Computed values

formula	space group	case	theory	remark	mean absolute local magnetic moment [μ_B]	largest absolute magnetic moment on any atom [μ_B]
RuAl	Pm-3m	randomly located aluminum vacancy defects (V_Al), 6.1 per 100 lattice sites, i.e. 12% of the Al sublattice, ferromagnetic initialization	DFT (PBEsol)	relaxed without spin	0.00	0.00